Relaxed structures from a DFT study of a neutral Sb atom on As's site in clean InAs(001)-β2(2×4)

They can include metastable forms and reference structures, such as a clean host or a free molecule. Learned potentials proposed many of the starting structures, and made any amorphous part.

A slab (As87H24In76Sb), relaxed in r2SCAN+rVV10 with the first 56 atoms held:
188
Lattice="17.2042 0 0 0 17.2042 0 0 0 27.5" pbc="T T F"
H 0.987 0 6
H 3.314 0 6
H 7.615 0 6
H 9.589 0 6
H 11.916 0 6
H 16.217 0 6
H 3.314 4.301 6
H 5.288 4.301 6
H 7.615 4.301 6
H 11.916 4.301 6
H 13.89 4.301 6
H 16.217 4.301 6
H 0.987 8.602 6
H 3.314 8.602 6
H 7.615 8.602 6
H 9.589 8.602 6
H 11.916 8.602 6
H 16.217 8.602 6
H 3.314 12.903 6
H 5.288 12.903 6
H 7.615 12.903 6
H 11.916 12.903 6
H 13.89 12.903 6
H 16.217 12.903 6
As 2.15 0 6.994
As 6.452 0 6.994
As 10.753 0 6.994
As 15.054 0 6.994
As 2.15 4.301 6.994
As 6.452 4.301 6.994
As 10.753 4.301 6.994
As 15.054 4.301 6.994
As 2.15 8.602 6.994
As 6.452 8.602 6.994
As 10.753 8.602 6.994
As 15.054 8.602 6.994
As 2.15 12.903 6.994
As 6.452 12.903 6.994
As 10.753 12.903 6.994
As 15.054 12.903 6.994
In 2.15 2.15 8.514
In 6.452 2.15 8.514
In 10.753 2.15 8.514
In 15.054 2.15 8.514
In 2.15 6.452 8.514
In 6.452 6.452 8.514
In 10.753 6.452 8.514
In 15.054 6.452 8.514
In 2.15 10.753 8.514
In 6.452 10.753 8.514
In 10.753 10.753 8.514
In 15.054 10.753 8.514
In 2.15 15.054 8.514
In 6.452 15.054 8.514
In 10.753 15.054 8.514
In 15.054 15.054 8.514
As 4.318 2.104 10.049
As 12.926 2.098 10.044
As 0.022 2.173 10.043
As 0.023 6.424 10.029
As 8.622 6.418 10.026
As 4.325 6.501 10.024
As 12.924 6.508 10.029
As 4.318 10.704 10.048
As 12.925 10.699 10.044
As 0.022 10.776 10.042
As 0.023 15.025 10.028
As 8.623 15.023 10.027
As 4.325 15.103 10.023
As 12.923 15.111 10.029
As 8.632 2.178 10.051
As 8.632 10.779 10.051
In 4.356 4.318 11.498
In 12.971 4.31 11.485
In 0.061 8.593 11.544
In 8.678 8.583 11.539
In 4.35 12.919 11.496
In 12.966 12.912 11.484
In 0.062 17.193 11.544
In 8.68 17.187 11.541
In 0.121 4.305 11.574
In 8.742 4.315 11.587
In 4.417 8.586 11.62
In 13.03 8.595 11.634
In 0.115 12.908 11.574
In 8.741 12.918 11.586
In 4.421 17.188 11.618
In 13.031 17.199 11.634
As 6.526 4.298 13.008
As 15.124 4.331 13.012
As 6.521 12.9 13.003
As 15.117 12.932 13.012
As 6.568 -0.001 13.123
As 2.252 4.349 13.08
As 10.889 4.347 13.087
As 2.221 8.551 13.091
As 6.567 8.598 13.122
As 10.826 8.55 13.1
As 15.172 8.581 13.147
As 2.247 12.948 13.078
As 10.885 12.95 13.086
As 2.224 17.157 13.087
As 10.828 17.163 13.103
As 15.172 17.169 13.147
In 2.29 2.163 14.515
In 10.796 2.171 14.536
In 15.145 2.2 14.545
In 2.271 10.763 14.515
In 10.792 10.765 14.523
In 6.544 2.191 14.585
In 6.542 6.404 14.578
In 15.149 6.398 14.647
In 6.533 10.794 14.577
In 15.131 10.812 14.558
In 6.537 15.006 14.573
In 2.154 6.432 14.702
In 10.926 6.428 14.712
In 2.146 15.036 14.693
In 10.927 15.038 14.706
In 15.132 14.989 14.659
As 0.147 2.21 15.982
As 12.952 2.183 15.998
As 0.132 10.819 15.994
As 12.931 10.792 16.004
As 4.396 2.225 16.093
As 8.684 2.234 16.104
As 4.39 6.37 16.104
As 8.688 6.364 16.112
As 4.382 10.816 16.081
As 8.679 10.826 16.088
As 4.381 14.982 16.092
As 8.687 14.976 16.101
As 0.014 6.41 16.295
As 13.083 6.432 16.293
As 0.008 15.008 16.29
As 13.064 15.027 16.308
In 4.36 0.001 17.47
In 8.723 0.002 17.477
In 4.355 8.599 17.471
In 8.716 8.601 17.474
In 13.282 0.149 17.617
In 17.002 0.146 17.558
In 13.276 8.751 17.612
In 16.991 8.753 17.568
In 13.298 4.157 17.702
In 13.177 12.756 17.747
In 4.431 12.897 17.722
In 8.618 12.899 17.738
In 17.151 4.149 17.753
In 4.461 4.296 17.756
In 8.597 4.299 17.774
In 17.1 12.759 17.762
As 2.112 0.012 18.901
As 6.538 0 18.898
As 2.106 8.612 18.903
As 6.533 8.607 18.899
As 10.942 8.653 18.946
As 10.95 17.18 18.95
As 15.172 0.875 19.324
As 2.249 4.287 19.275
As 15.15 9.486 19.328
As 2.228 12.888 19.264
As 10.838 12.89 19.254
As 15.2 3.368 19.374
Sb 10.929 4.293 19.411
As 15.133 11.981 19.381
As 6.512 12.892 19.398
As 6.525 4.29 19.465
In 2.886 1.985 20.414
In 2.872 6.61 20.386
In 2.876 10.592 20.411
In 10.141 10.639 20.422
In 2.864 15.205 20.38
In 10.159 15.164 20.392
In 10.163 6.745 20.529
In 10.154 1.857 20.557
In 6.528 6.723 20.735
In 6.497 10.51 20.716
In 6.5 15.282 20.697
In 6.529 1.865 20.752
As 4.429 1.217 22.337
As 4.421 7.353 22.317
As 4.426 9.833 22.332
As 8.578 15.834 22.327
As 4.421 15.94 22.309
As 8.553 1.106 22.418
As 8.557 7.467 22.401
As 8.569 9.944 22.35

A slab (As87H24In76Sb), relaxed in r2SCAN+rVV10 with the first 56 atoms held:
188
Lattice="17.2042 0 0 0 17.2042 0 0 0 27.5" pbc="T T F"
H 0.987 0 6
H 3.314 0 6
H 7.615 0 6
H 9.589 0 6
H 11.916 0 6
H 16.217 0 6
H 3.314 4.301 6
H 5.288 4.301 6
H 7.615 4.301 6
H 11.916 4.301 6
H 13.89 4.301 6
H 16.217 4.301 6
H 0.987 8.602 6
H 3.314 8.602 6
H 7.615 8.602 6
H 9.589 8.602 6
H 11.916 8.602 6
H 16.217 8.602 6
H 3.314 12.903 6
H 5.288 12.903 6
H 7.615 12.903 6
H 11.916 12.903 6
H 13.89 12.903 6
H 16.217 12.903 6
As 2.15 0 6.994
As 6.452 0 6.994
As 10.753 0 6.994
As 15.054 0 6.994
As 2.15 4.301 6.994
As 6.452 4.301 6.994
As 10.753 4.301 6.994
As 15.054 4.301 6.994
As 2.15 8.602 6.994
As 6.452 8.602 6.994
As 10.753 8.602 6.994
As 15.054 8.602 6.994
As 2.15 12.903 6.994
As 6.452 12.903 6.994
As 10.753 12.903 6.994
As 15.054 12.903 6.994
In 2.15 2.15 8.514
In 6.452 2.15 8.514
In 10.753 2.15 8.514
In 15.054 2.15 8.514
In 2.15 6.452 8.514
In 6.452 6.452 8.514
In 10.753 6.452 8.514
In 15.054 6.452 8.514
In 2.15 10.753 8.514
In 6.452 10.753 8.514
In 10.753 10.753 8.514
In 15.054 10.753 8.514
In 2.15 15.054 8.514
In 6.452 15.054 8.514
In 10.753 15.054 8.514
In 15.054 15.054 8.514
As 4.318 2.102 10.047
As 12.927 2.098 10.043
As 0.022 2.173 10.043
As 8.631 2.177 10.048
As 0.023 6.428 10.03
As 8.623 6.421 10.026
As 4.324 6.504 10.025
As 12.925 6.51 10.029
As 4.317 10.704 10.049
As 12.927 10.699 10.044
As 0.022 10.774 10.044
As 0.022 15.026 10.03
As 8.623 15.019 10.025
As 4.324 15.103 10.024
As 12.925 15.109 10.03
As 8.632 10.779 10.05
In 4.351 4.317 11.492
In 12.973 4.311 11.482
In 8.68 8.585 11.54
In 4.349 12.918 11.497
In 12.974 12.911 11.486
In 0.058 17.195 11.549
In 8.676 17.185 11.535
In 0.119 4.307 11.571
In 8.741 4.314 11.581
In 0.057 8.594 11.553
In 4.415 8.588 11.625
In 13.036 8.597 11.635
In 0.118 12.907 11.574
In 8.744 12.915 11.585
In 4.419 17.189 11.62
In 13.035 17.198 11.631
As 6.523 4.291 12.997
As 15.124 4.334 13.011
As 6.523 12.9 12.999
As 15.124 12.927 13.017
As 2.25 4.347 13.077
As 10.887 4.345 13.077
As 2.218 8.56 13.099
As 6.568 8.596 13.123
As 10.831 8.558 13.099
As 2.247 12.948 13.082
As 10.89 12.945 13.083
As 2.222 17.16 13.089
As 6.568 17.198 13.123
As 10.826 17.159 13.089
As 15.17 8.58 13.163
As 15.169 17.18 13.156
In 2.28 2.166 14.519
In 10.797 2.165 14.518
In 2.267 10.77 14.533
In 10.811 10.768 14.533
In 6.537 2.19 14.579
In 15.139 2.214 14.559
In 6.538 6.393 14.567
In 6.538 10.796 14.574
In 15.139 10.813 14.576
In 6.539 15.001 14.575
In 2.154 6.431 14.696
In 10.926 6.429 14.696
In 15.141 6.39 14.661
In 2.154 15.039 14.693
In 10.925 15.037 14.693
In 15.141 14.991 14.655
As 0.14 2.223 15.996
As 12.936 2.201 15.999
As 0.133 10.82 16.027
As 12.944 10.799 16.03
As 4.39 2.215 16.088
As 8.687 2.227 16.086
As 4.39 6.367 16.094
As 8.689 6.356 16.092
As 4.392 10.818 16.084
As 8.686 10.83 16.082
As 4.386 14.973 16.098
As 8.693 14.962 16.096
As 0.017 6.407 16.294
As 13.062 6.41 16.295
As 0.017 15.027 16.287
As 13.062 15.03 16.288
In 8.706 8.595 17.446
In 4.376 8.594 17.462
In 4.357 17.198 17.47
In 8.724 17.199 17.455
In 13.288 0.149 17.585
In 17 0.157 17.57
In 13.253 8.724 17.607
In 17.036 8.733 17.592
In 4.454 4.291 17.739
In 8.63 4.292 17.748
In 4.456 12.891 17.737
In 8.629 12.892 17.747
In 13.175 4.153 17.756
In 17.111 4.159 17.767
In 13.168 12.784 17.759
In 17.118 12.791 17.769
As 2.114 0.005 18.912
As 10.962 0.004 18.908
As 2.15 8.599 18.91
As 6.545 8.599 18.891
As 10.925 8.599 18.905
As 6.545 17.202 18.883
As 15.149 0.883 19.321
As 2.245 4.281 19.274
As 10.843 4.281 19.277
As 2.249 12.882 19.273
As 10.838 12.882 19.277
As 15.14 3.378 19.381
As 6.539 4.286 19.424
As 15.14 12.215 19.431
As 6.539 12.887 19.423
Sb 15.149 9.525 19.549
In 2.903 1.983 20.414
In 10.18 1.982 20.413
In 2.903 6.592 20.391
In 10.181 6.593 20.391
In 2.911 10.585 20.413
In 10.173 10.585 20.414
In 2.888 15.201 20.386
In 10.195 15.201 20.387
In 6.543 1.879 20.721
In 6.543 6.696 20.709
In 6.544 10.484 20.725
In 6.543 15.3 20.702
As 4.461 1.218 22.327
As 8.624 1.219 22.329
As 4.459 7.343 22.316
As 8.627 7.341 22.319
As 4.463 9.825 22.333
As 8.623 9.823 22.336
As 4.455 15.94 22.306
As 8.63 15.942 22.308

A slab (As87H24In76Sb), relaxed in r2SCAN+rVV10 with the first 56 atoms held:
188
Lattice="17.2042 0 0 0 17.2042 0 0 0 27.5" pbc="T T F"
H 0.987 0 6
H 3.314 0 6
H 7.615 0 6
H 9.589 0 6
H 11.916 0 6
H 16.217 0 6
H 3.314 4.301 6
H 5.288 4.301 6
H 7.615 4.301 6
H 11.916 4.301 6
H 13.89 4.301 6
H 16.217 4.301 6
H 0.987 8.602 6
H 3.314 8.602 6
H 7.615 8.602 6
H 9.589 8.602 6
H 11.916 8.602 6
H 16.217 8.602 6
H 3.314 12.903 6
H 5.288 12.903 6
H 7.615 12.903 6
H 11.916 12.903 6
H 13.89 12.903 6
H 16.217 12.903 6
As 2.15 0 6.994
As 6.452 0 6.994
As 10.753 0 6.994
As 15.054 0 6.994
As 2.15 4.301 6.994
As 6.452 4.301 6.994
As 10.753 4.301 6.994
As 15.054 4.301 6.994
As 2.15 8.602 6.994
As 6.452 8.602 6.994
As 10.753 8.602 6.994
As 15.054 8.602 6.994
As 2.15 12.903 6.994
As 6.452 12.903 6.994
As 10.753 12.903 6.994
As 15.054 12.903 6.994
In 2.15 2.15 8.514
In 6.452 2.15 8.514
In 10.753 2.15 8.514
In 15.054 2.15 8.514
In 2.15 6.452 8.514
In 6.452 6.452 8.514
In 10.753 6.452 8.514
In 15.054 6.452 8.514
In 2.15 10.753 8.514
In 6.452 10.753 8.514
In 10.753 10.753 8.514
In 15.054 10.753 8.514
In 2.15 15.054 8.514
In 6.452 15.054 8.514
In 10.753 15.054 8.514
In 15.054 15.054 8.514
As 4.318 2.104 10.049
As 12.927 2.098 10.043
As 0.022 2.171 10.044
As 8.632 2.177 10.05
As 0.023 6.425 10.03
As 8.623 6.417 10.026
As 4.324 6.501 10.025
As 12.925 6.507 10.029
As 4.318 10.706 10.047
As 12.927 10.698 10.042
As 0.022 10.772 10.043
As 8.631 10.78 10.048
As 0.023 15.03 10.03
As 8.623 15.023 10.025
As 4.325 15.106 10.025
As 12.925 15.112 10.029
In 4.351 4.317 11.499
In 12.973 4.309 11.485
In 8.676 8.584 11.535
In 4.355 12.92 11.494
In 12.973 12.911 11.481
In 8.678 17.187 11.539
In 0.119 4.305 11.573
In 8.742 4.313 11.586
In 0.057 8.591 11.551
In 4.419 8.588 11.619
In 13.036 8.595 11.632
In 0.12 12.908 11.569
In 8.738 12.917 11.582
In 0.057 17.196 11.554
In 4.417 17.191 11.623
In 13.036 17.199 11.634
As 6.524 4.301 13.003
As 15.124 4.326 13.014
As 6.523 12.902 13.003
As 15.125 12.929 13.007
As 2.247 4.344 13.083
As 10.89 4.343 13.083
As 2.223 8.558 13.091
As 6.568 8.602 13.122
As 10.827 8.557 13.089
As 2.251 12.948 13.075
As 10.887 12.945 13.073
As 2.22 17.16 13.096
As 6.568 17.201 13.124
As 10.83 17.159 13.095
As 15.169 8.57 13.158
As 15.169 17.181 13.162
In 2.268 2.164 14.532
In 10.809 2.163 14.53
In 2.28 10.769 14.52
In 10.798 10.767 14.519
In 6.537 2.194 14.577
In 15.139 2.213 14.573
In 6.539 6.407 14.574
In 6.538 10.798 14.58
In 15.14 10.81 14.557
In 6.539 15.005 14.577
In 2.157 6.435 14.693
In 10.924 6.435 14.692
In 15.141 6.381 14.661
In 2.157 15.031 14.692
In 10.924 15.03 14.69
In 15.141 14.986 14.653
As 0.134 2.219 16.023
As 12.943 2.199 16.024
As 0.14 10.82 15.995
As 12.938 10.799 15.997
As 4.391 2.223 16.086
As 8.686 2.235 16.084
As 4.389 6.379 16.098
As 8.692 6.37 16.096
As 4.391 10.824 16.088
As 8.688 10.836 16.086
As 4.386 14.979 16.1
As 8.694 14.969 16.097
As 0.019 6.418 16.293
As 13.061 6.422 16.293
As 0.017 15.005 16.285
As 13.063 15.007 16.286
In 4.361 0.003 17.47
In 8.721 0.004 17.453
In 4.357 8.605 17.472
In 8.725 8.606 17.457
In 13.275 0.12 17.588
In 17.013 0.129 17.575
In 13.283 8.748 17.587
In 17.006 8.756 17.573
In 4.469 4.3 17.738
In 8.616 4.301 17.747
In 13.18 12.754 17.749
In 4.451 12.9 17.741
In 8.634 12.901 17.749
In 13.127 4.178 17.768
In 17.158 4.185 17.78
In 17.106 12.761 17.76
As 2.123 0.015 18.916
As 6.545 0.003 18.883
As 10.953 0.016 18.911
As 2.117 8.616 18.918
As 6.545 8.605 18.883
As 10.959 8.618 18.914
As 2.279 4.296 19.28
As 10.809 4.298 19.283
As 15.149 9.483 19.315
As 2.241 12.892 19.272
As 10.847 12.892 19.275
As 15.147 0.653 19.354
As 6.541 4.293 19.429
As 15.141 11.98 19.375
As 6.541 12.894 19.42
Sb 15.139 3.334 19.591
In 2.913 1.992 20.419
In 10.171 1.992 20.419
In 2.905 6.614 20.392
In 10.176 6.616 20.39
In 2.901 10.599 20.419
In 10.181 10.599 20.42
In 2.892 15.208 20.388
In 10.193 15.208 20.387
In 6.543 1.883 20.72
In 6.542 6.709 20.706
In 6.542 10.49 20.716
In 6.544 15.306 20.701
As 4.466 1.223 22.333
As 8.621 1.221 22.334
As 4.46 7.354 22.318
As 8.623 7.354 22.319
As 4.464 9.836 22.329
As 8.62 9.836 22.331
As 4.458 15.946 22.309
As 8.629 15.944 22.312

A slab (As87H24In76Sb), relaxed in r2SCAN+rVV10 with the first 56 atoms held:
188
Lattice="17.2042 0 0 0 17.2042 0 0 0 27.5" pbc="T T F"
H 0.987 0 6
H 3.314 0 6
H 7.615 0 6
H 9.589 0 6
H 11.916 0 6
H 16.217 0 6
H 3.314 4.301 6
H 5.288 4.301 6
H 7.615 4.301 6
H 11.916 4.301 6
H 13.89 4.301 6
H 16.217 4.301 6
H 0.987 8.602 6
H 3.314 8.602 6
H 7.615 8.602 6
H 9.589 8.602 6
H 11.916 8.602 6
H 16.217 8.602 6
H 3.314 12.903 6
H 5.288 12.903 6
H 7.615 12.903 6
H 11.916 12.903 6
H 13.89 12.903 6
H 16.217 12.903 6
As 2.15 0 6.994
As 6.452 0 6.994
As 10.753 0 6.994
As 15.054 0 6.994
As 2.15 4.301 6.994
As 6.452 4.301 6.994
As 10.753 4.301 6.994
As 15.054 4.301 6.994
As 2.15 8.602 6.994
As 6.452 8.602 6.994
As 10.753 8.602 6.994
As 15.054 8.602 6.994
As 2.15 12.903 6.994
As 6.452 12.903 6.994
As 10.753 12.903 6.994
As 15.054 12.903 6.994
In 2.15 2.15 8.514
In 6.452 2.15 8.514
In 10.753 2.15 8.514
In 15.054 2.15 8.514
In 2.15 6.452 8.514
In 6.452 6.452 8.514
In 10.753 6.452 8.514
In 15.054 6.452 8.514
In 2.15 10.753 8.514
In 6.452 10.753 8.514
In 10.753 10.753 8.514
In 15.054 10.753 8.514
In 2.15 15.054 8.514
In 6.452 15.054 8.514
In 10.753 15.054 8.514
In 15.054 15.054 8.514
As 4.314 2.089 10.042
As 12.929 2.085 10.038
As 0.022 2.171 10.045
As 0.023 6.425 10.031
As 8.622 6.419 10.026
As 4.324 6.501 10.025
As 12.925 6.507 10.028
As 4.315 10.716 10.043
As 12.929 10.71 10.039
As 0.022 10.774 10.045
As 0.023 15.028 10.031
As 8.622 15.022 10.028
As 4.325 15.105 10.027
As 12.924 15.111 10.03
As 8.632 2.177 10.053
As 8.632 10.779 10.053
In 4.338 4.304 11.48
In 12.983 4.297 11.468
In 8.678 8.581 11.54
In 4.354 12.923 11.503
In 12.971 12.916 11.489
In 8.677 17.186 11.545
In 0.12 4.304 11.575
In 8.741 4.317 11.588
In 0.058 8.592 11.553
In 4.405 8.599 11.609
In 13.047 8.606 11.619
In 0.12 12.909 11.575
In 8.74 12.918 11.589
In 0.058 17.194 11.555
In 4.419 17.186 11.631
In 13.032 17.195 11.64
As 6.505 4.273 12.982
As 15.124 4.33 13.014
As 6.524 12.897 13.012
As 15.124 12.933 13.016
As 2.249 4.349 13.083
As 10.907 4.328 13.062
As 2.219 8.554 13.098
As 6.551 8.614 13.107
As 10.846 8.571 13.077
As 2.249 12.952 13.085
As 10.887 12.95 13.086
As 2.221 17.158 13.101
As 6.569 17.202 13.136
As 10.826 17.16 13.106
As 15.17 8.572 13.16
As 15.168 17.176 13.163
In 2.279 2.167 14.527
In 10.798 2.168 14.54
In 6.429 6.397 14.512
In 2.279 10.767 14.524
In 10.804 10.768 14.53
In 6.539 2.195 14.6
In 15.138 2.212 14.565
In 11.037 6.433 14.643
In 6.536 10.793 14.594
In 15.14 10.811 14.562
In 6.537 15.002 14.585
In 2.135 6.432 14.708
In 15.16 6.385 14.666
In 2.152 15.035 14.709
In 10.925 15.035 14.71
In 15.137 14.988 14.668
As 0.139 2.219 16.004
As 12.939 2.196 16.014
As 0.139 10.821 16.001
As 12.941 10.802 16.011
As 4.389 2.215 16.101
As 8.687 2.208 16.114
As 4.352 6.369 16.119
Sb 8.692 6.353 16.126
As 4.388 10.821 16.097
As 8.69 10.873 16.096
As 4.386 14.974 16.113
As 8.69 14.965 16.111
As 0.014 6.412 16.315
As 13.103 6.416 16.318
As 0.01 15.015 16.305
As 13.064 15.018 16.312
In 4.363 8.603 17.482
In 4.359 17.2 17.488
In 8.719 17.187 17.479
In 13.282 0.144 17.607
In 17.001 0.153 17.58
In 8.746 8.715 17.555
In 13.292 8.753 17.601
In 17.007 8.758 17.582
In 13.18 4.147 17.773
In 17.109 4.154 17.778
In 4.455 4.284 17.761
In 13.179 12.756 17.769
In 17.103 12.761 17.77
In 4.45 12.893 17.756
In 8.626 12.914 17.776
In 8.632 4.185 17.878
As 2.112 0.007 18.923
As 6.54 0.003 18.911
As 10.956 0.01 18.936
As 2.119 8.61 18.922
As 6.532 8.624 18.926
As 10.996 8.64 18.985
As 15.151 0.876 19.333
As 2.24 4.277 19.289
As 15.157 9.483 19.332
As 2.235 12.88 19.28
As 10.844 12.888 19.297
As 15.145 3.371 19.395
As 10.876 4.262 19.354
As 15.142 11.979 19.391
As 6.53 12.885 19.446
As 6.51 4.264 19.491
In 2.891 1.979 20.439
In 2.881 6.599 20.399
In 10.188 6.604 20.407
In 2.884 10.587 20.439
In 2.874 15.197 20.396
In 10.186 15.202 20.406
In 10.195 1.967 20.482
In 10.188 10.612 20.482
In 6.533 6.708 20.73
In 6.524 15.297 20.722
In 6.519 1.859 20.778
In 6.506 10.489 20.771
As 4.435 7.343 22.329
As 8.622 7.344 22.332
As 4.431 15.924 22.328
As 8.616 15.921 22.331
As 4.428 1.199 22.365
As 8.61 1.199 22.373
As 4.419 9.824 22.371
As 8.6 9.827 22.363

A slab (As87H24In76Sb), relaxed in r2SCAN+rVV10 with the first 56 atoms held:
188
Lattice="17.2042 0 0 0 17.2042 0 0 0 27.5" pbc="T T F"
H 0.987 0 6
H 3.314 0 6
H 7.615 0 6
H 9.589 0 6
H 11.916 0 6
H 16.217 0 6
H 3.314 4.301 6
H 5.288 4.301 6
H 7.615 4.301 6
H 11.916 4.301 6
H 13.89 4.301 6
H 16.217 4.301 6
H 0.987 8.602 6
H 3.314 8.602 6
H 7.615 8.602 6
H 9.589 8.602 6
H 11.916 8.602 6
H 16.217 8.602 6
H 3.314 12.903 6
H 5.288 12.903 6
H 7.615 12.903 6
H 11.916 12.903 6
H 13.89 12.903 6
H 16.217 12.903 6
As 2.15 0 6.994
As 6.452 0 6.994
As 10.753 0 6.994
As 15.054 0 6.994
As 2.15 4.301 6.994
As 6.452 4.301 6.994
As 10.753 4.301 6.994
As 15.054 4.301 6.994
As 2.15 8.602 6.994
As 6.452 8.602 6.994
As 10.753 8.602 6.994
As 15.054 8.602 6.994
As 2.15 12.903 6.994
As 6.452 12.903 6.994
As 10.753 12.903 6.994
As 15.054 12.903 6.994
In 2.15 2.15 8.514
In 6.452 2.15 8.514
In 10.753 2.15 8.514
In 15.054 2.15 8.514
In 2.15 6.452 8.514
In 6.452 6.452 8.514
In 10.753 6.452 8.514
In 15.054 6.452 8.514
In 2.15 10.753 8.514
In 6.452 10.753 8.514
In 10.753 10.753 8.514
In 15.054 10.753 8.514
In 2.15 15.054 8.514
In 6.452 15.054 8.514
In 10.753 15.054 8.514
In 15.054 15.054 8.514
As 12.926 2.097 10.045
As 0.022 2.171 10.046
As 0.023 6.425 10.031
As 8.622 6.418 10.027
As 4.322 6.492 10.02
As 12.927 6.497 10.023
As 4.317 10.707 10.05
As 12.928 10.702 10.044
As 0.023 10.775 10.045
As 0.023 15.029 10.031
As 8.622 15.021 10.028
As 4.322 15.118 10.019
As 12.927 15.123 10.022
As 4.319 2.103 10.052
As 8.631 2.175 10.053
As 8.631 10.779 10.051
In 4.355 4.315 11.505
In 12.971 4.306 11.489
In 8.675 8.585 11.54
In 4.341 12.934 11.483
In 12.986 12.927 11.468
In 8.676 17.185 11.545
In 0.12 4.305 11.574
In 8.739 4.313 11.589
In 0.059 8.591 11.552
In 4.407 8.577 11.61
In 13.05 8.584 11.616
In 0.119 12.91 11.574
In 8.738 12.915 11.588
In 0.058 17.194 11.555
In 4.42 17.192 11.631
In 13.031 17.201 11.639
As 6.525 4.3 13.015
As 15.123 4.33 13.016
As 6.506 12.922 12.988
As 15.125 12.932 13.015
As 2.249 4.348 13.085
As 10.887 4.344 13.086
As 10.847 8.531 13.071
As 2.22 8.557 13.096
As 6.552 8.583 13.11
As 2.249 12.951 13.083
As 10.906 12.973 13.058
As 2.221 17.158 13.101
As 6.569 17.197 13.137
As 10.826 17.153 13.105
As 15.171 8.576 13.159
As 15.167 17.177 13.162
In 10.905 10.765 14.444
In 2.279 2.166 14.53
In 10.794 2.163 14.531
In 2.264 10.769 14.525
In 6.438 10.797 14.525
In 6.536 2.192 14.591
In 15.135 2.21 14.567
In 6.538 6.403 14.594
In 15.157 10.813 14.567
In 6.541 15.001 14.599
In 2.151 6.434 14.703
In 10.933 6.429 14.709
In 15.141 6.388 14.661
In 2.152 15.034 14.706
In 10.928 15.031 14.718
In 15.141 14.989 14.664
As 0.136 2.221 16.002
As 12.934 2.197 16.011
As 0.14 10.824 16.011
As 12.969 10.801 16.012
As 4.389 2.219 16.101
As 8.684 2.229 16.1
As 8.699 6.324 16.111
As 4.383 6.374 16.11
As 4.355 10.825 16.107
Sb 8.699 10.841 16.12
As 4.384 14.979 16.116
As 8.696 14.987 16.13
As 0.01 6.416 16.303
As 13.071 6.415 16.309
As 0.011 15.018 16.305
As 13.07 15.022 16.313
In 4.358 0.001 17.491
In 8.721 0.014 17.483
In 4.361 8.599 17.484
In 13.279 0.148 17.608
In 17.001 0.156 17.581
In 8.748 8.488 17.564
In 13.289 8.743 17.601
In 17.006 8.756 17.584
In 13.174 4.153 17.766
In 17.103 4.163 17.767
In 4.448 4.296 17.755
In 8.628 4.276 17.775
In 13.181 12.763 17.768
In 17.106 12.768 17.775
In 4.452 12.904 17.762
In 8.634 13.004 17.883
As 2.11 0.014 18.927
As 10.957 0.01 18.942
As 2.116 8.614 18.926
As 6.531 8.58 18.926
As 6.54 17.2 18.911
As 11.001 8.584 18.992
As 15.15 0.886 19.328
As 2.234 4.292 19.28
As 10.843 4.283 19.299
As 15.152 9.485 19.33
As 2.238 12.895 19.29
As 15.14 3.381 19.386
As 6.531 4.291 19.443
As 15.142 11.981 19.391
As 10.878 12.91 19.357
As 6.509 12.911 19.491
In 2.887 1.999 20.428
In 10.173 1.992 20.442
In 2.872 6.605 20.407
In 2.893 10.595 20.433
In 10.183 10.59 20.448
In 2.879 15.213 20.409
In 10.199 6.582 20.452
In 10.205 15.224 20.453
In 6.524 1.889 20.737
In 6.532 10.477 20.748
In 6.507 6.692 20.75
In 6.517 15.323 20.759
As 4.439 1.248 22.349
As 4.414 7.338 22.35
As 8.603 7.338 22.343
As 4.422 15.972 22.344
As 8.605 1.242 22.352
As 4.442 9.819 22.351
As 8.614 9.821 22.353
As 8.613 15.965 22.354
